Computed values

optB88-vdW on rev-vdW-DF2 geometries predicts that an ordered monolayer of the thiol C11H24OS (R-SH → RS* + ½ H2, R = 11-hydroxyundecyl) on clean Co(0001) (4.76 molecules per nm², 1 per cell) (remark: not checked against measurements; uncertain by about 0.2 μB) has a m_spin(coated FM slab) − m_spin(uncoated FM slab) of -0.6 μB per molecule.